Calculated properties

r²SCAN+rVV10 run on ordered W0.75Mo0.25Se2 [P-6m2, No. 187] finished: percent change in lattice parameter a per 1% change in volume = 0.12, axial strain εc (%) at a volume strain of 1% = 0.76
r2SCAN run on Gd5Pt3 [P63/mcm] finished: percent change in lattice parameter a per 1% change in volume = 0.16, axial strain εc (%) at a volume strain of 1% = 0.68
r2SCAN run on SrSi6 [Cmcm, No. 63] finished: percent change in lattice parameter a per 1% change in volume = 0.27, percent change in lattice parameter b per 1% change in volume = 0.28, axial strain εc (%) at a volume strain of 1% = 0.45
r2SCAN run on n = 3 Ruddlesden–Popper Sr4Ti3O10 finished: percent change in lattice parameter a per 1% change in volume = 0.33, axial strain εc (%) at a volume strain of 1% = 0.35
r²SCAN+rVV10 run on In2Te5(I) [Cc, No. 9] finished: percent change in lattice parameter a per 1% change in volume = 0.17, percent change in lattice parameter b per 1% change in volume = 0.37, axial strain εc (%) at a volume strain of 1% = 0.46
r²SCAN+rVV10 run on SrInAs [Pnma, No. 62] finished: percent change in lattice parameter a per 1% change in volume = 0.41, percent change in lattice parameter b per 1% change in volume = 0.25, axial strain εc (%) at a volume strain of 1% = 0.34
r2SCAN run on Zn2TeO5 [C2/c] finished: percent change in lattice parameter a per 1% change in volume = 0.40, percent change in lattice parameter b per 1% change in volume = 0.41, axial strain εc (%) at a volume strain of 1% = 0.29
r²SCAN+rVV10 run on Bi3AsS6 [P21/m, No. 11] finished: percent change in lattice parameter a per 1% change in volume = 0.28, percent change in lattice parameter b per 1% change in volume = 0.17, axial strain εc (%) at a volume strain of 1% = 0.53
r2SCAN run on hexagonal Ho(OH)3 finished: percent change in lattice parameter a per 1% change in volume = 0.44, axial strain εc (%) at a volume strain of 1% = 0.12
r2SCAN run on CaPt5 [P6/mmm, No. 191] finished: percent change in lattice parameter a per 1% change in volume = 0.40, axial strain εc (%) at a volume strain of 1% = 0.21
r²SCAN+rVV10 run on Cu2SnTe3 [Imm2] finished: percent change in lattice parameter a per 1% change in volume = 0.34, percent change in lattice parameter b per 1% change in volume = 0.33, axial strain εc (%) at a volume strain of 1% = 0.33
r2SCAN run on BeSnN2 [Pna21] finished: percent change in lattice parameter a per 1% change in volume = 0.34, percent change in lattice parameter b per 1% change in volume = 0.35, axial strain εc (%) at a volume strain of 1% = 0.31
r2SCAN run on YAuIn [P-62m, No. 189] finished: percent change in lattice parameter a per 1% change in volume = 0.28, axial strain εc (%) at a volume strain of 1% = 0.45
r2SCAN run on Ruddlesden-Popper Ba2SnO4 [I4/mmm, No. 139] finished: percent change in lattice parameter a per 1% change in volume = 0.35, axial strain εc (%) at a volume strain of 1% = 0.30
r²SCAN+rVV10 run on ordered Mg0.75Cd0.25Te [P-4m2, No. 115] finished: percent change in lattice parameter a per 1% change in volume = 0.33, axial strain εc (%) at a volume strain of 1% = 0.34
r2SCAN run on CeFeGe3 [I4mm] finished: percent change in lattice parameter a per 1% change in volume = 0.42, axial strain εc (%) at a volume strain of 1% = 0.17
r²SCAN+rVV10 run on Ta2Te3 [C2/m, No. 12] finished: percent change in lattice parameter a per 1% change in volume = 0.73, percent change in lattice parameter b per 1% change in volume = 0.14, axial strain εc (%) at a volume strain of 1% = 0.40
r2SCAN run on PdPtF6 [R-3, No. 148] finished: percent change in lattice parameter a per 1% change in volume = 0.47, axial strain εc (%) at a volume strain of 1% = 0.07
r2SCAN run on SrAu2O4 [I41/a, No. 88] finished: percent change in lattice parameter a per 1% change in volume = 0.44, axial strain εc (%) at a volume strain of 1% = 0.13
r²SCAN+rVV10 run on Bi3ScS6 [R-3, No. 148] finished: percent change in lattice parameter a per 1% change in volume = 0.43, axial strain εc (%) at a volume strain of 1% = 0.14
r2SCAN run on La7Rh3 [P63mc, No. 186] finished: percent change in lattice parameter a per 1% change in volume = 0.29, axial strain εc (%) at a volume strain of 1% = 0.42
r2SCAN run on MnFe6Al5 [Cmmm, No. 65] finished: percent change in lattice parameter a per 1% change in volume = 0.55, percent change in lattice parameter b per 1% change in volume = 0.56, axial strain εc (%) at a volume strain of 1% = -0.11
r2SCAN run on ThCr2Si2-type BaZn2P2 finished: percent change in lattice parameter a per 1% change in volume = 0.31, axial strain εc (%) at a volume strain of 1% = 0.38
r2SCAN run on YCuIn [P-62m, No. 189] finished: percent change in lattice parameter a per 1% change in volume = 0.31, axial strain εc (%) at a volume strain of 1% = 0.39